DFT results

| crystal | space group | method | result | measured |
|---|---|---|---|---|
| WSiC2 | P3m1, no. 156 | DFT-PBEsol | ρ × λ (directional average) 17.12 10⁻¹⁶ Ω m²; ρ_0λ within the basal plane 16.86 10⁻¹⁶ Ω m²; ρλ along the c-axis 17.68 10⁻¹⁶ Ω m²; Hill-averaged Poisson ratio 0.296; longitudinal sound velocity v_l (polycrystalline) 6.708 km s⁻¹; speed of sound (shear waves, polycrystal) 3.612 km s⁻¹ | - |
| TaHfC2 | P-3m1, no. 164 | DFT-PBEsol | ρ × λ (directional average) 12.68 10⁻¹⁶ Ω m²; ρ_0λ within the basal plane 12.32 10⁻¹⁶ Ω m²; ρλ along the c-axis 13.47 10⁻¹⁶ Ω m²; Hill-averaged Poisson ratio 0.241; longitudinal sound velocity v_l (polycrystalline) 6.116 km s⁻¹; speed of sound (shear waves, polycrystal) 3.574 km s⁻¹ | - |
| AlAg2Ti | P4mm, no. 99 | DFT-PBEsol | ρ × λ (directional average) 10.98 10⁻¹⁶ Ω m²; ρ_0λ within the basal plane 10.91 10⁻¹⁶ Ω m²; ρλ along the c-axis 11.11 10⁻¹⁶ Ω m²; Hill-averaged Poisson ratio 0.324; longitudinal sound velocity v_l (polycrystalline) 4.983 km s⁻¹; speed of sound (shear waves, polycrystal) 2.541 km s⁻¹ | - |
| AgCuGe2 | P-3m1 | DFT-PBEsol | ρ × λ (directional average) 8.961 10⁻¹⁶ Ω m²; ρ_0λ within the basal plane 7.812 10⁻¹⁶ Ω m²; ρλ along the c-axis 12.69 10⁻¹⁶ Ω m²; Hill-averaged Poisson ratio 0.365; longitudinal sound velocity v_l (polycrystalline) 4.114 km s⁻¹; speed of sound (shear waves, polycrystal) 1.896 km s⁻¹ | - |
| TiWGe2 | P4mm | DFT-PBEsol | ρ × λ (directional average) 11.67 10⁻¹⁶ Ω m²; ρ_0λ within the basal plane 9.170 10⁻¹⁶ Ω m²; Hill-averaged Poisson ratio 0.270; longitudinal sound velocity v_l (polycrystalline) 5.387 km s⁻¹; speed of sound (shear waves, polycrystal) 3.025 km s⁻¹; Θ_D (elastic) 404.1 K | - |
| AlRu2Nb | P4/mmm, no. 123 | DFT-PBEsol | ρ × λ (directional average) 19.94 10⁻¹⁶ Ω m²; ρ_0λ within the basal plane 15.98 10⁻¹⁶ Ω m²; ρλ along the c-axis 39.61 10⁻¹⁶ Ω m²; Hill-averaged Poisson ratio 0.291; longitudinal sound velocity v_l (polycrystalline) 6.502 km s⁻¹; speed of sound (shear waves, polycrystal) 3.531 km s⁻¹ | - |
| PdSiGe | I-4m2, no. 119 | DFT-PBEsol | ρ × λ (directional average) 8.130 10⁻¹⁶ Ω m²; ρ_0λ within the basal plane 8.507 10⁻¹⁶ Ω m²; ρλ along the c-axis 7.469 10⁻¹⁶ Ω m²; Hill-averaged Poisson ratio 0.455; longitudinal sound velocity v_l (polycrystalline) 4.314 km s⁻¹; speed of sound (shear waves, polycrystal) 1.235 km s⁻¹ | - |
| AuRu | P-6m2, no. 187 | DFT (r2SCAN) | ρ × λ (directional average) 5.524 10⁻¹⁶ Ω m²; ρ_0λ within the basal plane 6.239 10⁻¹⁶ Ω m²; ρλ along the c-axis 4.494 10⁻¹⁶ Ω m²; Hill-averaged Poisson ratio 0.386; longitudinal sound velocity v_l (polycrystalline) 4.369 km s⁻¹; speed of sound (shear waves, polycrystal) 1.885 km s⁻¹ | - |
| HfZrCSi | P4/mmm | DFT-PBEsol | ρ × λ (directional average) 31.80 10⁻¹⁶ Ω m²; ρ_0λ within the basal plane 28.66 10⁻¹⁶ Ω m²; ρλ along the c-axis 40.74 10⁻¹⁶ Ω m²; Hill-averaged Poisson ratio 0.253; longitudinal sound velocity v_l (polycrystalline) 5.920 km s⁻¹; speed of sound (shear waves, polycrystal) 3.405 km s⁻¹ | - |
| TiVC | R3m, no. 160 | DFT-PBEsol | ρ × λ (directional average) 8.700 10⁻¹⁶ Ω m²; ρ_0λ within the basal plane 9.395 10⁻¹⁶ Ω m²; ρλ along the c-axis 7.579 10⁻¹⁶ Ω m²; Hill-averaged Poisson ratio 0.383; longitudinal sound velocity v_l (polycrystalline) 6.843 km s⁻¹; speed of sound (shear waves, polycrystal) 2.983 km s⁻¹ | - |
| AlCoRhTi | P4mm, no. 99 | DFT-PBEsol | ρ × λ (directional average) 14.60 10⁻¹⁶ Ω m²; ρ_0λ within the basal plane 11.21 10⁻¹⁶ Ω m²; ρλ along the c-axis 36.85 10⁻¹⁶ Ω m²; Hill-averaged Poisson ratio 0.338; longitudinal sound velocity v_l (polycrystalline) 6.292 km s⁻¹; speed of sound (shear waves, polycrystal) 3.114 km s⁻¹ | - |
| omega-phase Ti | - | DFT-PBEsol | ρ × λ (directional average) 13.52 10⁻¹⁶ Ω m²; ρ_0λ within the basal plane 13.12 10⁻¹⁶ Ω m²; ρλ along the c-axis 14.39 10⁻¹⁶ Ω m²; Hill-averaged Poisson ratio 0.273; longitudinal sound velocity v_l (polycrystalline) 6.529 km s⁻¹; speed of sound (shear waves, polycrystal) 3.650 km s⁻¹ | Ti (P63/mmc): Poisson's ratio 0.31 (polycrystal, 298 K), longitudinal speed of sound 5.99 km/s (298 K), transverse speed of sound 3182 m/s (293 K) |
| AlRhTaTi | P4mm, no. 99 | DFT-PBEsol | ρ × λ (directional average) 14.74 10⁻¹⁶ Ω m²; ρ_0λ within the basal plane 12.37 10⁻¹⁶ Ω m²; Hill-averaged Poisson ratio 0.281; longitudinal sound velocity v_l (polycrystalline) 5.441 km s⁻¹; speed of sound (shear waves, polycrystal) 3.002 km s⁻¹; Θ_D (elastic) 399.2 K | - |
| NbZrSi2 | R-3m, no. 166 | DFT-PBEsol | ρ × λ (directional average) 15.05 10⁻¹⁶ Ω m²; ρ_0λ within the basal plane 13.29 10⁻¹⁶ Ω m²; ρλ along the c-axis 20.46 10⁻¹⁶ Ω m²; Hill-averaged Poisson ratio 0.319; longitudinal sound velocity v_l (polycrystalline) 6.196 km s⁻¹; speed of sound (shear waves, polycrystal) 3.195 km s⁻¹ | - |
| HfTaCu2 | P-6m2 | DFT-PBEsol | ρ × λ (directional average) 10.10 10⁻¹⁶ Ω m²; ρ_0λ within the basal plane 9.987 10⁻¹⁶ Ω m²; ρλ along the c-axis 10.32 10⁻¹⁶ Ω m²; Hill-averaged Poisson ratio 0.378; longitudinal sound velocity v_l (polycrystalline) 3.892 km s⁻¹; speed of sound (shear waves, polycrystal) 1.724 km s⁻¹ | - |
| Ti2CAs | R-3m, no. 166 | DFT (r2SCAN) | ρ × λ (directional average) 11.61 10⁻¹⁶ Ω m²; ρ_0λ within the basal plane 8.210 10⁻¹⁶ Ω m²; ρλ along the c-axis 68.03 10⁻¹⁶ Ω m²; Hill-averaged Poisson ratio 0.289; longitudinal sound velocity v_l (polycrystalline) 7.199 km s⁻¹; speed of sound (shear waves, polycrystal) 3.923 km s⁻¹ | - |